DFT results

| Crystal | Symmetry | Functional | Total magnetic moment per atom [μ_B/atom] |
|---|---|---|---|
| Y2Fe3Ni | R-3m | r2SCAN | 1.1 |